When rhombohedral Bi3Se4 (R-3m, No. 166) ((0001) plane strained biaxially by -3%) is calculated with rev-vdW-DF2 (remark: doubtful), the energy relative to the unstrained cell is 9.499 meV/atom.

When triclinic C9H9NO2 (P-1, No. 2) ((001) plane strained biaxially by +2.4%, remaining dimensions unchanged) is calculated with r²SCAN+D3(BJ), the energy relative to the unstrained cell is 0.923 meV/atom and the mean in-plane stress, positive in tension is 0.640 GPa.